First-principles data

Calculations on the etch step (*O)2SiF2 + ClF3(g) → (*O)SiF3 + *OClF2 (ClF3 breaking the Si-O back bond) on α-quartz SiO<sub>2</sub>(0001) surface with 9.7 geminal OH groups per nm² (1.44 nm² cell) with HSE06-D3(BJ)//r2SCAN+rVV10 with a CCSD(T) cluster correction (remark: r2SCAN+rVV10 missed its lab check on barriers; a lower path may exist) yield a ΔE‡ relative to the adsorbed reactants of 1.57 eV, a transition-state energy relative to the separated reactants of 1.09 eV, an energy barrier for the reverse reaction of 0.49 eV and an overall energy barrier (largest rise from any state to a later one) of 1.57 eV.